First-principles data

formula; symmetry; case; theory; cell volume per atom [Å³/atom]
In₄AlAsSb₄; R3m, rhombohedral; -; TM; 32.0
MgCd₂Hg₂Te₅; C2/m, monoclinic; at a pressure of 4 GPa; DFT-r2SCAN; 26.3